DFT results

tetragonal LaAuZnGa₂ in I4̄m2, #119 (at the lattice parameters of LaCuZnGa₂) was studied in DFT (r2SCAN), where its mean nearest-neighbour distance equals 2.635 Å and its average Au-site bond length (4 nearest neighbors) equals 2.541 Å.

Within DFT (r2SCAN), Al3BP3As in Pmm2 (+1.5% biaxial strain in the (001) plane, other dimensions held) is found to have a mean nearest-neighbour distance of 2.230 Å, a minimum first-shell distance around As of 2.412 Å and a longest As bond length in the first coordination shell of 2.427 Å.

orthorhombic VPd in Pmma, #51 (+1.5% uniaxial deformation along [100], cell otherwise fixed) was studied in DFT-PBEsol, where its mean nearest-neighbour distance equals 2.652 Å, its minimum first-shell distance around Pd equals 2.652 Å and its longest Pd bond length in the first coordination shell equals 2.752 Å.

triclinic ordered In₀.₅Al₀.₂₅Ga₀.₂₅S in P1, #1 (at the lattice parameters of In₂AlGaSe₄) was studied in DFT-PBEsol, where its mean nearest-neighbour distance equals 2.447 Å and its average S-site bond length (2 nearest neighbors) equals 2.316 Å.

hexagonal YTi₃ in P6₃/mmc, #194 (at the lattice parameters of YZr₃) was studied in DFT (r2SCAN), where its mean nearest-neighbour distance equals 2.958 Å and its average Ti-site bond length (12 nearest neighbors) equals 3.276 Å.

orthorhombic LaHgS₂ in Pmma, #51 (at the lattice parameters of LaAuS₂) was studied in DFT (r2SCAN), where its mean nearest-neighbour distance equals 2.756 Å and its average Hg-site bond length (2 nearest neighbors) equals 2.605 Å.

BaSeBr in Immm (-4.5% uniaxial strain along [010], other dimensions held) was studied in DFT (r2SCAN), where its mean nearest-neighbour distance equals 2.947 Å, its minimum first-shell distance around Se equals 2.406 Å and its longest Se bond length in the first coordination shell equals 2.406 Å.

Within DFT (r2SCAN), tetragonal TiRuRh₂ in P4/mmm, #123 (at the lattice parameters of TiRuNi₂) is found to have a mean nearest-neighbour distance of 2.557 Å and an average Rh-site bond length (12 nearest neighbors) of 2.591 Å.

beta-Mg₂Si (ε_biax = +2% in the (111) plane, all other strains zero) was studied in DFT (r2SCAN), where its mean nearest-neighbour distance equals 2.744 Å, its minimum first-shell distance around Si equals 2.744 Å and its longest Si bond length in the first coordination shell equals 2.787 Å.

Within hybrid DFT (HSE06), cubic K₂SBr₆ in Fm3̄m, #225 (at the lattice parameters of K₂SCl₆) is found to have a mean nearest-neighbour distance of 2.668 Å and a mean first-shell distance at the Br site of 2.435 Å.

Within DFT (r2SCAN), rhombohedral Y₂VCu₃ in R3̄m, #166 (at the lattice parameters of Y₂VIr₃) is found to have a mean nearest-neighbour distance of 2.670 Å and an average Cu-site bond length (12 nearest neighbors) of 2.898 Å.

Within DFT (r2SCAN), hexagonal AgSrCO₃F in P6̄m2, #187 (at the lattice parameters of KSrCO₃F) is found to have a mean nearest-neighbour distance of 1.834 Å and an average Ag-site bond length (9 nearest neighbors) of 2.962 Å.

GaPS2Se2 in C2 (on the lattice of InPS2Se2) was studied in DFT (r2SCAN), where its mean nearest-neighbour distance equals 2.164 Å and its average Ga-site bond length (4 nearest neighbors) equals 2.384 Å.

Within DFT (r2SCAN), trigonal AlBP₂ in P3m1, #156 (at the lattice parameters of GaBP₂) is found to have a mean nearest-neighbour distance of 2.099 Å and an average Al-site bond length (4 nearest neighbors) of 2.273 Å.

Nb (ε_biax = +2% in the (001) plane, all other strains zero) was studied in DFT (r2SCAN), where its mean nearest-neighbour distance equals 2.898 Å, its minimum first-shell distance around Nb equals 2.898 Å and its longest Nb bond length in the first coordination shell equals 2.898 Å.

TiMoCAs in P-6m2 (on the lattice of TiNbCAs) was studied in DFT (r2SCAN), where its mean nearest-neighbour distance equals 2.303 Å and its average Mo-site bond length (3 nearest neighbors) equals 2.183 Å.

rhombohedral Ca₂Rh₃As in R3̄m, #166 (ε_biax = +1% in the (0001) plane, all other strains zero) was studied in DFT (r2SCAN), where its mean nearest-neighbour distance equals 2.682 Å, its minimum first-shell distance around Rh equals 2.558 Å and its longest Rh bond length in the first coordination shell equals 3.180 Å.

Within DFT (r2SCAN), BaMgAu2Zn2 in P-3m1 (on the lattice of BaMgAu2Al2) is found to have a mean nearest-neighbour distance of 2.829 Å and an average Zn-site bond length (7 nearest neighbors) of 2.780 Å.

orthorhombic PbSi₃CGe₃ in Amm2, #38 (ε_biax = +2.25% in the (010) plane, all other strains zero) was studied in DFT (r2SCAN), where its mean nearest-neighbour distance equals 2.268 Å, its minimum first-shell distance around Si equals 1.961 Å and its longest Si bond length in the first coordination shell equals 2.184 Å.

Within DFT (r2SCAN), MoIr5 in Cmmm (on the lattice of CrIr5) is found to have a mean nearest-neighbour distance of 2.668 Å and an average Mo-site bond length (12 nearest neighbors) of 2.684 Å.

trigonal Al₂NP in P3m1, #156 (ε_biax = +1.6% in the (112̄0) plane, all other strains zero) was studied in DFT (r2SCAN), where its mean nearest-neighbour distance equals 2.039 Å, its minimum first-shell distance around P equals 2.262 Å and its longest P bond length in the first coordination shell equals 2.390 Å.

monoclinic LaScTa₂O₈ in C2, #5 (ε_biax = -3% in the (100) plane, all other strains zero) was studied in DFT (r2SCAN), where its mean nearest-neighbour distance equals 1.950 Å, its minimum first-shell distance around Sc equals 2.132 Å and its longest Sc bond length in the first coordination shell equals 2.464 Å.

Within DFT (r2SCAN), tetragonal InNi₂Si₂ in I4/mmm, #139 (at the lattice parameters of MgNi₂Si₂) is found to have a mean nearest-neighbour distance of 2.400 Å and an average In-site bond length (16 nearest neighbors) of 2.990 Å.

tetragonal ordered Cs₁.₅Rb₀.₅Se in P4̄m2, #115 (at the lattice parameters of Cs₃RbTe₂) was studied in DFT (r2SCAN), where its mean nearest-neighbour distance equals 3.832 Å and its average Se-site bond length (8 nearest neighbors) equals 3.841 Å.